## Bi2Po3 (space group R-3m), ultrathin sheet, 2 monolayers
PBEsol+D3 results
conduction band minimum below the vacuum level: 4.53 eV